CaZrSiGeO7 (P1) / rigid-ion Morse (force field) (remark: doubtful: the cell and its end members may not have kept one structure) / formation energy referenced to the C2 phases of CaZrSi$_2$O$_7$ and CaZrGe$_2$O$_7$ -0.001 meV atom⁻¹